Computed values

- aqueous [Y(C<sub>2</sub>HO<sub>4</sub>)(H<sub>2</sub>O)<sub>6</sub>]²⁺ ion, square antiprismatic, singlet, ligand bound by 2 carboxyl O, protonated at carboxyl O; ligand, in any protonation state: oxalate: B3LYP-D4/C-PCM with 12 explicit outer waters d<sub>av</sub>(Y–O_carboxyl) 2.458 angstrom, ⟨r(Y–OH2)⟩ 2.400 angstrom, hydrogen-bond number N<sub>HB</sub> (donor: solute, acceptor: outer waters) 12, number of H-bonds accepted from outer-shell waters 5